DFT-r2SCAN predicts that ZrRhSn (space group P6̄2m) has a Rh–Sn nearest-neighbor distance of 2.68 angstrom and a Zr–Rh nearest-neighbor distance of 2.90 angstrom.